AlPdCa2O6 (space group P21/c, monoclinic) / r²SCAN / Vzz at the Ca nucleus -2.29 ×10²¹ V/m² / electric field gradient asymmetry η at the calcium nucleus 0.58 / absolute value of eQV_zz/h at the calcium nucleus 2.26 MHz / highest-frequency Ca NQR line 0.467 MHz / Vzz at the Al nucleus -0.29 ×10²¹ V/m² / electric field gradient asymmetry η at the aluminum nucleus 0.43
Li3VO4·8H2O (space group Pc, monoclinic) / r2SCAN+rVV10 / Vzz at the V nucleus 0.86 ×10²¹ V/m² / electric field gradient asymmetry η at the vanadium nucleus 0.70 / absolute value of eQV_zz/h at the vanadium nucleus 1.08 MHz / highest-frequency V NQR line 0.219 MHz